Crystal; Symmetry; Case; Method; Remark; Result
Fe6In2SnPb3; Imm2; -; r2SCAN+rVV10; not the ground state; magnetic moment 1.2 μB per atom
MgCd2ZnS4; R3m; -; r2SCAN; -; electron effective mass 0.20 electron masses
KSrCaBiO5; Imm2; -; PBEsol; -; highest zone-centre vibration of the computed cell 630.0 cm⁻¹
Fe3Al2Ge; P63/mmc; -; PBEsol; without LO-TO splitting; highest zone-center phonon 407 cm⁻¹
WTi2VC4; R-3m; neutral carbon vacancy (next to 3 Ti and 3 V), 32-atom cell, from the pure elements; TM; doubtful: it includes the strain energy of another functional's geometry; formation energy 0.6 eV
Sr2InReO6; P21/c; -; r2SCAN; -; volume 13 Å³ per atom
(1 0 0) TaAsTe surface; Immm; 5.4 Å film; MACE-MPA-0 (machine-learned potential); -; surface energy 0.9 J/m²
Ta3B4; Immm; tungsten replacing tantalum (7-fold site), 1 in 15; PBEsol; -; density of states within about 0.4 eV of the Fermi level 0.282 states/eV per atom
Ba2Zn; -; (110) thin film, about 12 Å thick, with Ca for the outermost Ba; HSE06; -; density of states within about 0.2 eV of the Fermi level 0.754 states/eV per atom
Fe3Co2Ni; P4mm; (110) surface, 5.2 Å film; PBEsol; -; surface energy 2.8 J/m²
VMn2Al5; I4/mmm; (100) surface, 9.5 Å film; r2SCAN; doubtful; magnetic moment 0.7 μB per atom
La2Pt8NiPd; P-6m2; -; WC; -; theoretical band gap 0.0 eV
Zr3Nb4N7; Cm; neutral zirconium vacancy (site 2 of 3), 42-atom cell; PBEsol; -; density of states within about 0.4 eV of the Fermi level 0.328 states/eV per atom
In3Se4; C2/m; (010) surface, 9.9 Å film; HSE06; doubtful: a missing or small moment may come from starting with too little spin, or none; density of states within about 0.2 eV of the Fermi level 0.081 states/eV per atom
Cu5SnAs; P4/mmm; neutral copper vacancy (11-fold site), 28-atom cell; r2SCAN; -; density of states within about 0.4 eV of the Fermi level 0.296 states/eV per atom
TaTi2C3; P-3m1; -; PBEsol; -; density of states within about 0.2 eV of the Fermi level 0.257 states/eV per atom
Fe5Ge; P-3m1; -; SOGGA; doubtful: it includes the strain energy of another functional's geometry; formation energy -0.1 eV per atom
(10-10) 2H delafossite silver aluminate surface; -; 5.0 Å film; AM05; doubtful: it includes the strain energy of another functional's geometry; surface energy 1.0 J/m²
CdHgTe2; Pmn21; -; PBEsol; -; volume 36 Å³ per atom
CaNi5Al7; Imm2; neutral Al vacancy (next to 8 Al, 1 Ca and 5 Ni), 26-atom cell; LDA; -; density of states within about 0.4 eV of the Fermi level 0.511 states/eV per atom
Nb4BSi; P4/mcc; -; MACE-MPA-0 (machine-learned potential); -; "shear modulus (Hill average) 103.1 GPa; Young's modulus (Hill average) 266.1 GPa; elastic constant C11 319.6 GPa; elastic constant C12 130.7 GPa; elastic constant C13 177.2 GPa; elastic constant C33 301.4 GPa"
TaV2W3; P4/mmm; neutral vanadium vacancy, 24-atom cell; HSE06; -; density of states within about 0.4 eV of the Fermi level 0.685 states/eV per atom
NiTa2F12; P-1; ultrathin sheet, 2 layers; rVV10; -; largest spin moment on one atom 1.719 μB
La5Ag2Zn; I4/mcm; neutral silver vacancy, 32-atom cell; HSE06; -; density of states within about 0.4 eV of the Fermi level 0.960 states/eV per atom